Simulation summary

rMS-RPBEl predicts that niobium tungsten vanadium carbide (Nb3WV2C6) [Pm] has a density of states within about 0.4 eV of the Fermi level of 0.433 states/eV per atom.
mBEEF predicts that the Ti-Al compound TiAl2 [I4/mmm] has a density of states within about 0.4 eV of the Fermi level of 0.563 states/eV per atom.
vdW-DF-C09 predicts that Y2Mo2O7 [Fd-3m] has a density of states within about 0.4 eV of the Fermi level of 0.769 states/eV per atom and a largest spin moment on one atom of 0.003 μB.
r²SCAN gives substitutional P on the N site (P_N) (site 3 of 3) in Nb2W5C2N5 [P-6m2] (20% P doping) a density of states within about 0.4 eV of the Fermi level of 0.311 states/eV per atom.
HSE gives Y2Cu3Zn4Al [P-4m2] a density of states within about 0.4 eV of the Fermi level of 0.435 states/eV per atom.
GGA-PBEsol gives I substituting for Se in Sc4As3Se [Cmmm] (1 in 4) a density of states within about 0.4 eV of the Fermi level of 0.309 states/eV per atom.
rVV10 predicts that substitutional I on the Te site (I_Te) (site 3 of 6) in BiInSb2Te6 [Cm] (sublattice concentration 1/18) has a density of states within about 0.4 eV of the Fermi level of 0.319 states/eV per atom.
OFR2 predicts that ZrTiPd2Cu2In2 [P-4m2] has a density of states within about 0.4 eV of the Fermi level of 0.467 states/eV per atom.
r²SCAN predicts that substitutional In on the Ge site (In_Ge) (12-fold site) in vanadium germanide (V10Ge7) [P-31m] (sublattice concentration 1/14) has a density of states within about 0.4 eV of the Fermi level of 0.729 states/eV per atom.
GAM predicts that Al substituting for Ga in ScZn2Ga2 [I4/mmm] (1 in 10) has a density of states within about 0.4 eV of the Fermi level of 0.287 states/eV per atom.
HSE gives substitutional Rh on the Ir site (Rh_Ir) in CsCl-type IrAl (sublattice concentration 1/16) a density of states within about 0.4 eV of the Fermi level of 0.197 states/eV per atom.
optB88-vdW gives a neutral Mn vacancy (V_Mn) (next to 4 As and 4 Mn) in manganese iron arsenide (Mn2FeAs) [F-43m] (periodic cell with 32 atoms) (remark: doubtful) a density of states within about 0.4 eV of the Fermi level of 0.713 states/eV per atom, a spin polarisation near the Fermi level of 72.63 %, a net spin moment of the cell of 22.98 μB and a largest spin moment on one atom of 2.837 μB.